Computed values

Within the study of doping limits (r²SCAN+rVV10, against HSE06's band edges), GeRb₂Se₃ (space group C2/m) is found to have an n-type doping limit (E_CBM − E_F) of -0.01 eV.
Within the study of doping limits (r²SCAN, against HSE06's band edges), PrGaO3 (space group Pnma) is found to have an n-type doping limit (E_CBM − E_F) of 1.039 eV and a p-type pinning level E_pin − E_VBM of 1.14 eV.
Within the study of doping limits (r²SCAN, against HSE06's band edges), beryllium cadmium tin phosphide (BeCdSn₂P₄) (space group I4̄) is found to have an n-type doping limit (E_CBM − E_F) of 0.15 eV, a p-type pinning level E_pin − E_VBM of 0.21 eV and a minimum of the electron and hole doping limits of 0.15 eV.
rhombohedral barium titanium oxide was studied in the study of doping limits (r²SCAN, against HSE06's band edges), where its n-type doping limit (E_CBM − E_F) equals -0.58 eV and its p-type pinning level E_pin − E_VBM equals 1.05 eV.
MgHfO₃ (magnesium hafnate) (space group R3c) was studied in the study of doping limits (r²SCAN, against HSE06's band edges), where its n-type doping limit (E_CBM − E_F) equals 1.24 eV and its p-type pinning level E_pin − E_VBM equals 2.22 eV.
magnesium beryllium sulfide (MgBeS₂) (space group I4̄2d) was studied in the study of doping limits (r²SCAN, against HSE06's band edges), where its n-type doping limit (E_CBM − E_F) equals 0.17 eV, its p-type pinning level E_pin − E_VBM equals 0.23 eV and its larger of the n-type and p-type doping limits equals 0.23 eV.
Within the study of doping limits (r²SCAN, against HSE06's band edges), cerium zirconium oxide (Ce₃Zr₅O₁₆) (space group C222) is found to have an n-type doping limit (E_CBM − E_F) of -0.61 eV and a p-type pinning level E_pin − E_VBM of 1.74 eV.
Within the study of doping limits (r²SCAN, against HSE06's band edges), barium tungsten oxide (BaW₂O₆) (space group C2/m) is found to have an n-type doping limit (E_CBM − E_F) of 0.03 eV and a p-type pinning level E_pin − E_VBM of 1.11 eV.
Within the study of doping limits (r²SCAN+rVV10, against HSE06's band edges), potassium barium iodide (K₄BaI₆) (space group Cmcm) is found to have an n-type doping limit (E_CBM − E_F) of 0.00 eV, a p-type pinning level E_pin − E_VBM of 0.75 eV and a larger of the n-type and p-type doping limits of 0.75 eV.
Cd₄SSe₃ (space group Pmn2₁) was studied in the study of doping limits (r²SCAN, against HSE06's band edges), where its n-type doping limit (E_CBM − E_F) equals -0.955 eV.
BeGe₂N₄Zn (space group I4̄) was studied in the study of doping limits (r²SCAN, against HSE06's band edges), where its n-type doping limit (E_CBM − E_F) equals 0.71 eV and its p-type pinning level E_pin − E_VBM equals 1.41 eV.
magnesium zinc telluride (Mg₃ZnTe₄) (space group P4̄3m) was studied in the study of doping limits (r²SCAN, against HSE06's band edges), where its n-type doping limit (E_CBM − E_F) equals 0.196 eV.
Within the study of doping limits (r²SCAN+rVV10, against HSE06's band edges), cadmium zinc selenide (CdZn₄Se₅) (space group I4̄m2) is found to have an n-type doping limit (E_CBM − E_F) of -0.10 eV and a p-type pinning level E_pin − E_VBM of -0.41 eV.
beryllium tin phosphide (BeSnP₂) (space group I4̄2d) was studied in the study of doping limits (r²SCAN, against HSE06's band edges), where its n-type doping limit (E_CBM − E_F) equals -0.016 eV and its p-type pinning level E_pin − E_VBM equals -0.08 eV.
silver zirconium telluride (Ag₂ZrTe₃) (space group C2/m) was studied in the study of doping limits (r²SCAN+rVV10, against HSE06's band edges), where its n-type doping limit (E_CBM − E_F) equals 0.29 eV and its p-type pinning level E_pin − E_VBM equals 0.14 eV.
zinc indium tin antimonide (ZnIn₂SnSb₄) (space group I4̄2m) was studied in the study of doping limits (r²SCAN+rVV10, against HSE06's band edges), where its n-type doping limit (E_CBM − E_F) equals -0.02 eV and its p-type pinning level E_pin − E_VBM equals -0.12 eV.
Within the study of doping limits (r²SCAN, against HSE06's band edges), barium gallium selenide (Ba₅Ga₄Se₁₀) (space group Fmm2) is found to have an n-type doping limit (E_CBM − E_F) of 0.99 eV.
Within the study of doping limits (r²SCAN, against HSE06's band edges), Mg3ZnS4 (space group P-43m) is found to have an n-type doping limit (E_CBM − E_F) of 0.00 eV and a p-type pinning level E_pin − E_VBM of 0.39 eV.
Cu₂Ga₂SeTe₃ (space group C2) was studied in the study of doping limits (r²SCAN+rVV10, against HSE06's band edges), where its n-type doping limit (E_CBM − E_F) equals 0.693 eV and its p-type pinning level E_pin − E_VBM equals -0.35 eV.
inverse spinel Zn2SnO4 (space group Imma) was studied in the study of doping limits (r²SCAN, against HSE06's band edges), where its n-type doping limit (E_CBM − E_F) equals -0.63 eV and its p-type pinning level E_pin − E_VBM equals 1.30 eV.
AlCdSbTe (space group R3m) was studied in the study of doping limits (r²SCAN+rVV10, against HSE06's band edges), where its n-type doping limit (E_CBM − E_F) equals 0.40 eV, its p-type pinning level E_pin − E_VBM equals 0.29 eV and its minimum of the electron and hole doping limits equals 0.29 eV.
magnesium cadmium selenide (Mg₂Cd₃Se₅) (space group I4̄m2) was studied in the study of doping limits (r²SCAN+rVV10, against HSE06's band edges), where its n-type doping limit (E_CBM − E_F) equals -0.57 eV and its p-type pinning level E_pin − E_VBM equals 0.10 eV.
Within the study of doping limits (r²SCAN+rVV10, against HSE06's band edges), cubic antiperovskite IK₃O is found to have an n-type doping limit (E_CBM − E_F) of -0.38 eV and a p-type pinning level E_pin − E_VBM of -0.38 eV.
ZnSnSbP (space group Cc) was studied in the study of doping limits (r²SCAN+rVV10, against HSE06's band edges), where its n-type doping limit (E_CBM − E_F) equals 0.27 eV, its p-type pinning level E_pin − E_VBM equals -0.31 eV and its minimum of the electron and hole doping limits equals -0.31 eV.
Within the study of doping limits (r²SCAN, against HSE06's band edges), rock salt cadmium(II) sulfide is found to have an n-type doping limit (E_CBM − E_F) of -0.84 eV, a p-type pinning level E_pin − E_VBM of 0.16 eV and a minimum of the electron and hole doping limits of -0.84 eV.
Within the study of doping limits (r²SCAN+rVV10, against HSE06's band edges), Sm2Se2S (space group Cmcm) is found to have an n-type doping limit (E_CBM − E_F) of -1.21 eV and a p-type pinning level E_pin − E_VBM of -0.49 eV.
Within the study of doping limits (r²SCAN, against HSE06's band edges), HfZr2N4 (space group Cmcm) is found to have an n-type doping limit (E_CBM − E_F) of -1.32 eV and a p-type pinning level E_pin − E_VBM of 0.50 eV.
Within the study of doping limits (r²SCAN+rVV10, against HSE06's band edges), As₂Se₄Si (space group Cm) is found to have an n-type doping limit (E_CBM − E_F) of 1.515 eV and a p-type pinning level E_pin − E_VBM of 1.03 eV.
S₂Sc₂Te (space group Immm) was studied in the study of doping limits (r²SCAN+rVV10, against HSE06's band edges), where its n-type doping limit (E_CBM − E_F) equals -0.24 eV, its p-type pinning level E_pin − E_VBM equals 0.40 eV and its minimum of the electron and hole doping limits equals -0.24 eV.
Within the study of doping limits (r²SCAN, against HSE06's band edges), Ag₃PSe₄ (space group Pmn2₁) is found to have an n-type doping limit (E_CBM − E_F) of 0.72 eV and a p-type pinning level E_pin − E_VBM of -0.05 eV.
HgZn3Se4 (space group P-43m) was studied in the study of doping limits (r²SCAN+rVV10, against HSE06's band edges), where its n-type doping limit (E_CBM − E_F) equals 0.02 eV, its p-type pinning level E_pin − E_VBM equals -0.29 eV and its minimum of the electron and hole doping limits equals -0.29 eV.
In₆S₇ (hexaindium heptasulfide) (space group P2₁/m) was studied in the study of doping limits (r²SCAN, against HSE06's band edges), where its n-type doping limit (E_CBM − E_F) equals 0.60 eV.